[band alignment in G0W0 (on r2SCAN's bands)] (100) In₂S₄Zn surface (space group I4̄): IP (G0W0, most stable surface) = 8.18 eV, electron affinity χ at the G_0W_0 level = 5.16 eV
[band alignment in G0W0 (on r2SCAN's bands)] leiteite (As₂O₄Zn), (001) surface plane: IP (G0W0, most stable surface) = 7.52 eV, electron affinity χ at the G_0W_0 level = 1.71 eV
[band alignment in G0W0 (on r2SCAN's bands)] (101) GeSe₄Zn₂ surface (space group I4̄2m): IP (G0W0, most stable surface) = 7.00 eV, electron affinity χ at the G_0W_0 level = 4.11 eV
[band alignment in G0W0 (on r2SCAN's bands)] (100) LiPS₄Zn surface (space group I4̄): IP (G0W0, most stable surface) = 7.82 eV, electron affinity χ at the G_0W_0 level = 3.26 eV
[band alignment in G0W0 (on r2SCAN's bands)] NeWS2 (space group P-6m2), (0001) surface: IP (G0W0, most stable surface) = 6.47 eV, electron affinity χ at the G_0W_0 level = 3.99 eV
[band alignment in G0W0 (on r2SCAN's bands)] ThNI (space group P4/nmm), (001) surface: IP (G0W0, most stable surface) = 6.76 eV, electron affinity χ at the G_0W_0 level = 2.42 eV
[band alignment in G0W0 (on r2SCAN's bands)] (010) Li₂O₄PbZn surface (space group Pc): IP (G0W0, most stable surface) = 7.61 eV, electron affinity χ at the G_0W_0 level = 4.73 eV
[band alignment in G0W0 (on r2SCAN's bands)] (010) Li₄O₆SbTl surface (space group C2/m): IP (G0W0, most stable surface) = 7.07 eV, electron affinity χ at the G_0W_0 level = 3.70 eV
[band alignment in G0W0 (on r2SCAN's bands)] (001) BiF₂OTl surface (space group P4/nmm): IP (G0W0, most stable surface) = 6.42 eV, electron affinity χ at the G_0W_0 level = 2.19 eV
[band alignment in G0W0 (on r2SCAN's bands)] (100) BrNbO₂ surface (space group Pnma): IP (G0W0, most stable surface) = 8.61 eV, electron affinity χ at the G_0W_0 level = 5.17 eV
[band alignment in G0W0 (on r2SCAN's bands)] (100) I₄MgSn surface (space group P2/c): IP (G0W0, most stable surface) = 6.76 eV, electron affinity χ at the G_0W_0 level = 3.17 eV
[band alignment in G0W0 (on r2SCAN's bands)] (0001) I₂La₂Pb surface (space group P3̄m1): IP (G0W0, most stable surface) = 4.77 eV, electron affinity χ at the G_0W_0 level = 4.41 eV